Simulation summary

Compound  Case  Functional  Remark  Conduction-band offset from the electrode Fermi level (P away from the interface) [eV]  Electron Schottky barrier height with polarization pointing toward the interface [eV]  Hole Schottky barrier height with polarization pointing away from the interface [eV]  Hole injection barrier at the electrode to which the polarization points [eV]
short-circuited Pt(111)/wurtzite Al0.67Sc0.33N(0001)/Pt(111) capacitor  8 cation planes thick, ordered alloy with zigzag chains of the rarer cation, fcc Pt strained to fit the film, abrupt single-domain model  LDA on r²SCAN+rVV10 geometries  the same calculation in HSE06 missed its lab check  1.52  1.83  1.29  0.98
a shorted capacitor of polar (Pca21) HfO2 (001) between IrAl(110) electrodes  8 cation planes thick, CsCl-type IrAl strained to fit the film, abrupt single-domain model, polarization counted from cubic fluorite  PBEsol on r²SCAN+rVV10 geometries  the same calculation in HSE06 missed its lab check; sensitive to the k-mesh  2.22  2.23  2.18  2.17
MFM capacitor at V = 0 (film: Pca21 Hf0.5Zr0.5O2 (001), both electrodes: W (110))  8 cation planes thick, ordered alloy, bcc W strained to fit the film, abrupt single-domain model, polarization counted from cubic fluorite, with Al in place of all the outermost cations and 1/2 O removed for each outermost cation at its top interface, polarized toward the top interface  TASK on r²SCAN+rVV10 geometries  the same calculation in HSE06 missed its lab check  1.92  1.74  3.43  3.61
tetragonal (P4mm) PbTiO3(001) sandwiched between SrO-terminated SrRuO3(001) electrodes under short-circuit conditions  17 cation planes thick, ending in TiO2, cubic perovskite SrRuO3 strained to fit the film, abrupt single-domain model, with Zr in place of all the outermost cations at its top interface, polarized toward the top interface  spin-polarized r²SCAN+rVV10 on geometries relaxed without spin  the same calculation in HSE06 missed its lab check; sensitive to spin; a band edge is near the Fermi level in r2SCAN+rVV10, so carriers may spill into the film  1.57  0.20  0.40  1.78
short-circuited Al(111)/wurtzite AlN(0001)/Al(111) capacitor  8 cation planes thick, fcc Al strained to fit the film, abrupt single-domain model  r²SCAN+rVV10  the same calculation in HSE06 missed its lab check; an electrode reconstructed  2.25  2.35  2.68  2.58
wurtzite GaN(0001) capacitor with shorted RhAl(110) electrodes  8 cation planes thick, CsCl-type RhAl strained to fit the film, abrupt single-domain model  LDA on r²SCAN+rVV10 geometries  the same calculation in HSE06 missed its lab check; the electrode is strained by up to 7.4%; in GaN, electron barriers came out too high and hole barriers too low  0.41  1.08  1.55  0.88
a shorted capacitor of polar (Pca21) Hf0.5Zr0.5O2 (001) between Ti-ended TiN(111) electrodes  8 cation planes thick, ordered alloy, rock-salt TiN strained to fit the film, abrupt single-domain model, polarization counted from cubic fluorite, with 1/6 O added for each outermost cation at its top interface, polarized away from the top interface  TASK on r²SCAN+rVV10 geometries  the same calculation in HSE06 missed its lab check; the film became distorted at an interface  1.00  0.64  4.31  4.67
a shorted capacitor of polar (Pca21) Hf0.5Zr0.5O2 (001) between Hf(0001) electrodes  8 cation planes thick, ordered alloy, hcp Hf strained to fit the film, abrupt single-domain model, polarization counted from cubic fluorite  TASK on r²SCAN+rVV10 geometries  the same calculation in HSE06 missed its lab check; the electrode is strained by up to 5.1%  1.20  1.59  4.15  3.76
a shorted capacitor of polar (Pca21) Hf0.5Zr0.5O2 (111) between Ru(0001) electrodes  6 cation planes thick, ordered alloy, hcp Ru strained to fit the film, abrupt single-domain model, polarization counted from cubic fluorite, with La in place of all the outermost cations and 1/2 O removed for each outermost cation at its top interface, polarized toward the top interface  LDA on r²SCAN+rVV10 geometries  the same calculation in HSE06 missed its lab check  1.44  1.86  2.45  2.04
(001)-oriented polar orthorhombic HfO2 (space group Pca2_1) between short-circuited molybdenum-terminated MoN(0001) electrodes  8 cation planes thick, NiAs-type MoN strained to fit the film, abrupt single-domain model, polarization counted from cubic fluorite  PBEsol on r²SCAN+rVV10 geometries  the same calculation in HSE06 missed its lab check; the electrode is strained by up to 5.7%  1.47  1.89  2.94  2.52
tetragonal (P4mm) BaTiO3(001) sandwiched between SrO-terminated SrRuO3(001) electrodes under short-circuit conditions  17 cation planes thick, ending in TiO2, cubic perovskite SrRuO3 strained to fit the film, abrupt single-domain model, with Al in place of all the outermost cations at its top interface, polarized toward the top interface, reached by spontaneous reversal from the opposite polarity  spin-polarized r²SCAN+rVV10 on geometries relaxed without spin  the same calculation in HSE06 missed its lab check; sensitive to spin  1.20  1.55  1.03  0.67
a shorted capacitor of tetragonal (P4mm) BaTiO3 (001) between Pd(001) electrodes  16 cation planes thick, ending in TiO2 below and BaO above, fcc Pd strained to fit the film, abrupt single-domain model, polarized toward the top interface, reached by spontaneous reversal from the opposite polarity  LDA on r²SCAN+rVV10 geometries  the same calculation in HSE06 missed its lab check  0.40  0.52  1.38  1.26
capacitor stack at 0 V (film: wurtzite AlN (0001), both electrodes: B-terminated TiB2 (0001))  8 cation planes thick, AlB2-type TiB2 strained to fit the film, abrupt single-domain model  RPBE on r²SCAN+rVV10 geometries  the same calculation in HSE06 missed its lab check  1.71  2.90  2.66  1.47
(111)-oriented polar orthorhombic HfO2 (space group Pca2_1) between short-circuited nitrogen-terminated WN(0001) electrodes  6 cation planes thick, NiAs-type WN strained to fit the film, abrupt single-domain model, polarization counted from cubic fluorite  LDA on r²SCAN+rVV10 geometries  the same calculation in HSE06 missed its lab check; the electrode is strained by up to 5.0%; an electrode reconstructed  1.68  2.50  2.60  1.78
a shorted capacitor of polar (Pca21) Hf0.5Zr0.5O2 (001) between C-ended TiC(111) electrodes  8 cation planes thick, ordered alloy, rock-salt TiC strained to fit the film, single domain, polarization counted from cubic fluorite  PBEsol with a finer k-mesh on r²SCAN+rVV10 geometries  the same calculation in HSE06 missed its lab check; an electrode reconstructed; an interface reacted  1.74  1.94  2.35  2.15
(001)-oriented polar orthorhombic HfO2 (space group Pca2_1) between short-circuited nitrogen-terminated ZrN(111) electrodes  8 cation planes thick, rock-salt ZrN strained to fit the film, abrupt single-domain model, polarization counted from cubic fluorite  RPBE on r²SCAN+rVV10 geometries  the same calculation in HSE06 missed its lab check; the electrode is strained by up to 6.9%; an electrode reconstructed  2.43  3.58  2.21  1.05
a shorted capacitor of polar (Pca21) Hf0.5Zr0.5O2 (001) between Mo(110) electrodes  8 cation planes thick, ordered alloy, bcc Mo strained to fit the film, abrupt single-domain model, polarization counted from cubic fluorite, with 1/2 N added for each outermost cation at its top interface, polarized away from the top interface  PBEsol with a finer k-mesh on r²SCAN+rVV10 geometries  the same calculation in HSE06 missed its lab check  1.26  1.29  2.79  2.76
wurtzite-phase GaN (0001) layer between two grounded N-terminated NbN (111) contacts  8 cation planes thick, rock-salt NbN strained to fit the film, abrupt single-domain model  self-consistent HSE06 on r²SCAN+rVV10 geometries  the same calculation in HSE06 missed its lab check; in GaN, electron barriers came out too high and hole barriers too low; a hybrid is unreliable in the metal  1.85  1.42  1.42  1.85
wurtzite-phase Al0.67Sc0.33N (0001) layer between two grounded Ti-terminated TiN (111) contacts  8 cation planes thick, ordered alloy with zigzag chains of the rarer cation, rock-salt TiN strained to fit the film, abrupt single-domain model  self-consistent HSE06 on r²SCAN+rVV10 geometries  the same calculation in HSE06 missed its lab check; the electrode is strained by up to 5.6%; a hybrid is unreliable in the metal  1.02  2.18  3.30  2.14
MFM capacitor at 0 V (ferroelectric: tetragonal P4mm PbTiO3 (001), both electrodes: Pt (001))  17 cation planes thick, ending in TiO2, fcc Pt strained to fit the film, abrupt single-domain model, with Nb in place of all the outermost cations at its top interface, polarized toward the top interface  r²SCAN+rVV10  the same calculation in HSE06 missed its lab check  0.91  0.77  1.13  1.27
w-AlN(0001) capacitor with IrO2-terminated SrIrO3(001) electrodes under short-circuit boundary conditions  8 cation planes thick, cubic perovskite SrIrO3 strained to fit the film, single domain  RPBE on r²SCAN+rVV10 geometries  the same calculation in HSE06 missed its lab check; an electrode reconstructed; an interface reacted  2.94  2.48  1.38  1.84
a shorted capacitor of polar (Pca21) HfO2 (001) between V(110) electrodes  8 cation planes thick, bcc V strained to fit the film, abrupt single-domain model, polarization counted from cubic fluorite  RPBE on r²SCAN+rVV10 geometries  the same calculation in HSE06 missed its lab check  1.24  0.93  3.30  3.61
MFM capacitor at V = 0 (film: Pca21 Hf0.5Zr0.5O2 (001), both electrodes: Au (111))  8 cation planes thick, ordered alloy, fcc Au strained to fit the film, abrupt single-domain model, polarization counted from cubic fluorite  PBEsol with a finer k-mesh on r²SCAN+rVV10 geometries  the same calculation in HSE06 missed its lab check; an electrode reconstructed  2.59  2.54  1.51  1.56
MFM capacitor at V = 0 (film: Pca21 HfO2 (001), both electrodes: Ta (110))  8 cation planes thick, bcc Ta strained to fit the film, abrupt single-domain model, polarization counted from cubic fluorite  HSE06 band edges on the r²SCAN+rVV10 line-up  this method missed its lab check  1.85  2.33  4.32  3.84